DFT results

tetragonal polymorph of ZrO₂ (P42/nmc) with 9.38% of its cation sites taken by Ga and 9.38% by V, stress-free, one quasi-random Zr26Ga3V3O64 cell
functional: r2SCAN+rVV10
remark: this method missed its lab check; the tetragonal cell is distorted, and is tetragonal only on average; functionals disagree widely
mean static permittivity (at fixed strain): 33.9
lowest principal static permittivity (at fixed strain): 19.2
middle principal static permittivity (at fixed strain): 34.4
highest principal static permittivity (at fixed strain): 48.0

polar o-ZrO₂ with 6.25% of the cations replaced by Tm and 1.56% of the O sites left vacant as compensation, stress-free, one quasi-random Zr30Tm2O63 cell
functional: r²SCAN
mean static permittivity (at fixed strain): 25.8
static permittivity along the long axis a (at fixed strain): 21.6
static permittivity along b (at fixed strain): 27.3
static permittivity along the polar axis c (at fixed strain): 28.7

Pca2_1 HfO₂:(Y,Ge) with 12.5% Y and 6.25% Ge on the cation sublattice and 3.12% charge-compensating V_O on the O sublattice, stress-free, one quasi-random Hf26Y4Ge2O62 cell
functional: DFT-LDA
mean static permittivity (at fixed strain): 24.2
static permittivity along the long axis a (at fixed strain): 19.8
static permittivity along b (at fixed strain): 23.7
static permittivity along the polar axis c (at fixed strain): 29.1

O-deficient, Pr-doped monoclinic Hf₀.₅Zr₀.₅O₂ (P21/c), 12.5% of cation sites holding Pr and 3.12% of O sites empty for charge neutrality, stress-free, one quasi-random Hf14Zr14Pr4O62 cell
functional: DFT-LDA
mean static permittivity (at fixed strain): 18.8
lowest principal static permittivity (at fixed strain): 16.1
middle principal static permittivity (at fixed strain): 19.4
highest principal static permittivity (at fixed strain): 20.9

perovskite BaTiO3 with 1 Ca for Ba and 1 Hf for Ti in 8 formula units, one quasi-random cell, stress-free, space group R3m, pseudocubic axes a ≤ b ≤ c, single domain at 0 K and fixed strain
functional: r2SCAN+rVV10 with PBEsol's Born charges and ε∞
remark: this method missed its lab check; the cell is polar, so this may be a frozen ferroelectric's response
mean static permittivity: 49.9
static permittivity along a: 49.9
static permittivity along b: 49.9
static permittivity along c: 49.9

Pca2₁ Hf₀.₅Zr₀.₅O₂ with Mg on 6.25% and Nb on 12.5% of the cation sites, stress-free, one quasi-random Hf13Zr13Nb4Mg2O64 cell
functional: GGA-PBEsol
mean static permittivity (at fixed strain): 26.2
static permittivity along the long axis a (at fixed strain): 23.1
static permittivity along b (at fixed strain): 28.6
static permittivity along the polar axis c (at fixed strain): 27.0

polar orthorhombic (Pca21) ZrO2 with La on 12.5% of the cation sites and W on 6.25% of the cation sites, stress-free, one quasi-random Zr26La4W2O64 cell
functional: DFT-LDA
mean static permittivity (at fixed strain): 31.4
static permittivity along the long axis a (at fixed strain): 23.3
static permittivity along b (at fixed strain): 34.3
static permittivity along the polar axis c (at fixed strain): 36.4

monoclinic (P21/c) Hf0.5Zr0.5O2 with Zn on 6.25% of the cation sites and W on 6.25% of the cation sites, stress-free, one quasi-random Hf14Zr14Zn2W2O64 cell
functional: r2SCAN+rVV10
mean static permittivity (at fixed strain): 20.0
lowest principal static permittivity (at fixed strain): 16.4
middle principal static permittivity (at fixed strain): 21.2
highest principal static permittivity (at fixed strain): 22.3